Simulation summary

When tetragonal Al2FeIr2MnTi2 in P-4m2, #115 is calculated with MACE-MPA-0 (machine-learned potential), the volume is 14 Å³ per atom. We ran PET-OMat-S (machine-learned potential) on tetragonal Al4CoCr3 in P4/mmm, #123 and found that its volume is 13 Å³ per atom.